{"formula": "rhombohedral Na2TiTeO6", "sg": "R3, rhombohedral", "xc": "r²SCAN", "electronic dielectric permittivity εel (r2SCAN meta-GGA)": 3.58}
{"formula": "orthorhombic V2O5", "sg": "Pmmn, orthorhombic", "measured": "electronic permittivity = 4", "xc": "r²SCAN", "electronic dielectric permittivity εel (r2SCAN meta-GGA)": 5.15}
{"formula": "monoclinic SnAs2O7", "sg": "C2, monoclinic", "xc": "r²SCAN", "electronic dielectric permittivity εel (r2SCAN meta-GGA)": 3.22}
{"formula": "cubic Mg4TeSe3", "sg": "P-43m, cubic", "xc": "r²SCAN", "electronic dielectric permittivity εel (r2SCAN meta-GGA)": 4.46}
{"formula": "rhombohedral yttrium bismuth scandium oxide (Y2BiScO6)", "sg": "R-3, rhombohedral", "xc": "r²SCAN", "electronic dielectric permittivity εel (r2SCAN meta-GGA)": 4.68}
{"formula": "orthorhombic potassium palladium arsenide (K2PdAs2)", "sg": "Cmcm, orthorhombic", "xc": "r²SCAN", "electronic dielectric permittivity εel (r2SCAN meta-GGA)": 6.40}
{"formula": "tetragonal potassium sodium indium iodide (K3Na2In4I9)", "sg": "I4/mmm, tetragonal", "xc": "r²SCAN", "electronic dielectric permittivity εel (r2SCAN meta-GGA)": 4.92}
{"formula": "Li5Ag5Sc6In4O20", "sg": "C2/m", "xc": "r²SCAN", "electronic dielectric permittivity εel (r2SCAN meta-GGA)": 4.59}
{"formula": "orthorhombic MgAlTaWN4", "sg": "Pmn21, orthorhombic", "xc": "r²SCAN", "electronic dielectric permittivity εel (r2SCAN meta-GGA)": 10.24}
{"formula": "monoclinic Na2HfGeO5", "sg": "P21/c, monoclinic", "xc": "r²SCAN", "electronic dielectric permittivity εel (r2SCAN meta-GGA)": 3.24}
{"formula": "SrCaO2", "sg": "R-3m", "xc": "r²SCAN", "electronic dielectric permittivity εel (r2SCAN meta-GGA)": 3.54}
{"formula": "ZnInGeN3", "sg": "P21", "xc": "r²SCAN", "electronic dielectric permittivity εel (r2SCAN meta-GGA)": 6.26}
{"formula": "trigonal barium magnesium antimonide (BaMg2Sb2)", "sg": "P-3m1, trigonal", "xc": "r²SCAN", "electronic dielectric permittivity εel (r2SCAN meta-GGA)": 8.78}
{"formula": "orthorhombic silver sulfide (Ag2S3)", "sg": "Fdd2, orthorhombic", "xc": "r²SCAN", "electronic dielectric permittivity εel (r2SCAN meta-GGA)": 7.10}
{"formula": "monoclinic Cu3PSe2S2", "sg": "Pc, monoclinic", "xc": "r²SCAN", "electronic dielectric permittivity εel (r2SCAN meta-GGA)": 9.99}
{"formula": "Cu2SiO3", "sg": "Cmc21", "xc": "r²SCAN", "electronic dielectric permittivity εel (r2SCAN meta-GGA)": 3.82}
{"formula": "tetragonal K4Mg2SiAs4", "sg": "I-42m, tetragonal", "xc": "r²SCAN", "electronic dielectric permittivity εel (r2SCAN meta-GGA)": 5.65}
{"formula": "tetragonal MgGa2GeP4", "sg": "I-4, tetragonal", "xc": "r²SCAN", "electronic dielectric permittivity εel (r2SCAN meta-GGA)": 9.18}
{"formula": "monoclinic (CO2)2(SO3)", "sg": "P21, monoclinic", "xc": "r²SCAN", "electronic dielectric permittivity εel (r2SCAN meta-GGA)": 2.14}
{"formula": "rhombohedral lithium terbium selenide (LiTbSe2)", "sg": "R-3m, rhombohedral", "xc": "r²SCAN", "electronic dielectric permittivity εel (r2SCAN meta-GGA)": 6.13}
{"formula": "monoclinic bismuth gallium fluoride (BiGaF8)", "sg": "C2/m, monoclinic", "xc": "r²SCAN", "electronic dielectric permittivity εel (r2SCAN meta-GGA)": 2.19}
{"formula": "rhombohedral lithium magnesium oxide (Li4Mg3O5)", "sg": "R-3m, rhombohedral", "xc": "r²SCAN", "electronic dielectric permittivity εel (r2SCAN meta-GGA)": 2.91}
{"formula": "orthorhombic NaLi10Ca4NbSi4S20", "sg": "I222, orthorhombic", "xc": "r²SCAN", "electronic dielectric permittivity εel (r2SCAN meta-GGA)": 4.70}
{"formula": "triclinic silver mercury tin selenide (Ag4Hg3Sn2Se9)", "sg": "P1, triclinic", "xc": "r²SCAN", "electronic dielectric permittivity εel (r2SCAN meta-GGA)": 9.30}
{"formula": "triclinic strontium calcium molybdenum oxide (SrCa2MoO6)", "sg": "P-1, triclinic", "xc": "r²SCAN", "electronic dielectric permittivity εel (r2SCAN meta-GGA)": 3.96}
{"formula": "tetragonal HgZnSi2As4", "sg": "I-4, tetragonal", "xc": "r²SCAN", "electronic dielectric permittivity εel (r2SCAN meta-GGA)": 12.98}
{"formula": "orthorhombic zinc uranium oxide (ZnUO4)", "sg": "Imma, orthorhombic", "xc": "r²SCAN", "electronic dielectric permittivity εel (r2SCAN meta-GGA)": 5.36}
{"formula": "cubic C53O", "sg": "F-43m, cubic", "xc": "r²SCAN", "electronic dielectric permittivity εel (r2SCAN meta-GGA)": 8.03}
{"formula": "tetragonal mercury beryllium telluride (HgBe3Te4)", "sg": "I-42m, tetragonal", "xc": "r²SCAN", "electronic dielectric permittivity εel (r2SCAN meta-GGA)": 8.15}
{"formula": "AgBiS2", "sg": "Fd-3m", "xc": "r²SCAN", "electronic dielectric permittivity εel (r2SCAN meta-GGA)": 14.72}
{"formula": "rhombohedral lithium calcium oxide (Li4CaO3)", "sg": "R-3m, rhombohedral", "xc": "r²SCAN", "electronic dielectric permittivity εel (r2SCAN meta-GGA)": 3.00}
{"formula": "orthorhombic tungsten oxide (WO3)", "sg": "Ima2, orthorhombic", "measured": "WO3 (P21/c): electronic permittivity = 5 (300 K)", "xc": "r²SCAN", "electronic dielectric permittivity εel (r2SCAN meta-GGA)": 5.30}